{"formula": "Zr2Si", "sg": "No. 194", "xc": "r2SCAN", "N(E) within ~0.2 eV of E_F [states/eV per atom]": 0.316, "energy relative to the I4/mcm phase [meV per atom]": 198.8}
{"formula": "TbMnSb2", "sg": "P4/nmm", "case": "+2.4% biaxial strain in the (001) plane, other dimensions held", "xc": "HSE06", "N(E) within ~0.2 eV of E_F [states/eV per atom]": 0.368, "spin polarization around the Fermi energy [%]": 27.66, "highest spin magnetic moment among all atomic sites [μB]": 6.167}
{"formula": "Y3AsS", "sg": "No. 11", "xc": "r2SCAN", "N(E) within ~0.2 eV of E_F [states/eV per atom]": 0.608}
{"formula": "Pd8W", "sg": "No. 139", "case": "keeping the WRu8 lattice", "xc": "LDA", "N(E) within ~0.2 eV of E_F [states/eV per atom]": 0.732}
{"formula": "NiCoFe2Mn", "sg": "No. 42", "case": "uniaxial strain ε = -1% along [010]", "xc": "HSE06", "N(E) within ~0.2 eV of E_F [states/eV per atom]": 0.357, "spin polarization around the Fermi energy [%]": -43.34, "highest spin magnetic moment among all atomic sites [μB]": 3.517}
{"formula": "InPt4", "sg": "No. 74", "xc": "PBEsol", "remark": "doubtful", "N(E) within ~0.2 eV of E_F [states/eV per atom]": 0.592}
{"formula": "LaIrCoSi2", "sg": "I-4m2", "xc": "rMS-RPBEl", "N(E) within ~0.2 eV of E_F [states/eV per atom]": 0.396}
{"formula": "PtPd2CoTe6", "sg": "No. 148", "case": "under 1.5 GPa", "xc": "r2SCAN+rVV10", "N(E) within ~0.2 eV of E_F [states/eV per atom]": 0.450}
{"formula": "LaIrPdSb2", "sg": "P4/nmm", "case": "on the lattice of LaCoPdSb2", "xc": "PBEsol", "N(E) within ~0.2 eV of E_F [states/eV per atom]": 0.380}
{"formula": "Pt6TaMg", "sg": "No. 123", "xc": "HSE06", "N(E) within ~0.2 eV of E_F [states/eV per atom]": 0.359, "G_H [GPa]": 101.7, "Young's modulus E in the Hill approximation [GPa]": 267.0, "second-order elastic constant C11 [GPa]": 329.3, "second-order elastic constant C12 [GPa]": 181.6, "second-order elastic constant C13 [GPa]": 201.1}
{"formula": "W2Zr2N3", "sg": "No. 12", "xc": "HSE06", "N(E) within ~0.2 eV of E_F [states/eV per atom]": 0.188}
{"formula": "Heusler Co2MnGe", "case": "under biaxial strain of -3% in the (001) plane", "xc": "PBEsol+SOC", "remark": "doubtful: the average over energy may be far from the value at the Fermi level itself, and can even change the other way", "N(E) within ~0.2 eV of E_F [states/eV per atom]": 0.412}
{"formula": "Nb2PdS6", "sg": "No. 12", "case": "uniaxial strain ε = -1% along [010]", "xc": "rev-vdW-DF2", "N(E) within ~0.2 eV of E_F [states/eV per atom]": 0.171}
{"formula": "Mo5V", "sg": "No. 65", "xc": "WC", "N(E) within ~0.2 eV of E_F [states/eV per atom]": 0.549}
{"formula": "Al4Rh3", "sg": "No. 166", "xc": "r2SCAN", "N(E) within ~0.2 eV of E_F [states/eV per atom]": 0.453}
{"formula": "CoGeOS", "sg": "No. 129", "xc": "LDA", "N(E) within ~0.2 eV of E_F [states/eV per atom]": 0.467}
{"formula": "ZnLi4Hf", "sg": "No. 216", "xc": "LDA", "N(E) within ~0.2 eV of E_F [states/eV per atom]": 0.367}
{"formula": "PdHf5", "sg": "No. 65", "case": "+1% [100] uniaxial strain, lateral dimensions fixed", "xc": "PBEsol", "N(E) within ~0.2 eV of E_F [states/eV per atom]": 1.205, "E_strained − E_unstrained [meV per atom]": 1.117, "longitudinal stress in uniaxial tension (+) or compression (−) [GPa]": 1.883}
{"formula": "Pd6Si", "sg": "P4/mmm", "xc": "OFR2", "N(E) within ~0.2 eV of E_F [states/eV per atom]": 0.580}
{"formula": "AlNi2Mg", "sg": "No. 123", "xc": "HSE06", "N(E) within ~0.2 eV of E_F [states/eV per atom]": 0.368, "average electron speed at the Fermi level [10⁵ m/s]": 6.399}
{"formula": "Sn3GaIn2Ag2", "sg": "No. 21", "xc": "LDA", "remark": "doubtful", "N(E) within ~0.2 eV of E_F [states/eV per atom]": 0.344}
{"formula": "Ta3Co2Cu", "sg": "P4/mmm", "xc": "r2SCAN", "N(E) within ~0.2 eV of E_F [states/eV per atom]": 0.937}
{"formula": "Ru7Co", "sg": "Fm-3m", "case": "+0.8% biaxial strain in the (001) plane", "xc": "WC", "N(E) within ~0.2 eV of E_F [states/eV per atom]": 1.088}
{"formula": "PtPdB", "sg": "No. 10", "case": "ε_biax = +2.25% in the (001) plane, all other strains zero", "xc": "r2SCAN", "N(E) within ~0.2 eV of E_F [states/eV per atom]": 0.274, "E_strained − E_unstrained [meV per atom]": 16.93, "mean in-plane stress (negative in compression) [GPa]": 8.775}
{"formula": "Si2Ge", "sg": "No. 194", "case": "keeping the Ni2Ge lattice", "xc": "rMS-RPBEl", "N(E) within ~0.2 eV of E_F [states/eV per atom]": 0.387}
{"formula": "GeV2C2Sn", "sg": "No. 119", "xc": "HISS", "N(E) within ~0.2 eV of E_F [states/eV per atom]": 0.180, "spin polarization around the Fermi energy [%]": 49.69, "highest spin magnetic moment among all atomic sites [μB]": 1.659}
{"formula": "PtV3B4", "sg": "No. 47", "xc": "r2SCAN", "N(E) within ~0.2 eV of E_F [states/eV per atom]": 0.750}
{"formula": "ZnHg2Sb2", "sg": "No. 156", "xc": "HSE06", "N(E) within ~0.2 eV of E_F [states/eV per atom]": 0.310}
{"formula": "Mn2YLaCSi2", "sg": "No. 8", "xc": "HSE12", "N(E) within ~0.2 eV of E_F [states/eV per atom]": 0.258}
{"formula": "UIr3B2", "sg": "P6/mmm", "case": "+0.5% uniaxial strain along [0001]", "xc": "PBEsol+SOC", "N(E) within ~0.2 eV of E_F [states/eV per atom]": 1.017, "highest spin magnetic moment among all atomic sites [μB]": 1.560, "highest atom-resolved orbital moment m_L in absolute value [μB]": 1.567}
{"formula": "WC-type RuB", "case": "under 1.5 GPa", "xc": "LDA", "N(E) within ~0.2 eV of E_F [states/eV per atom]": 0.263, "average electron speed at the Fermi level [10⁵ m/s]": 6.862}
{"formula": "PtIrSr2Si2", "sg": "No. 115", "case": "shear strain of +1.8% between the [100] and [001] directions", "xc": "rSCAN", "N(E) within ~0.2 eV of E_F [states/eV per atom]": 0.303}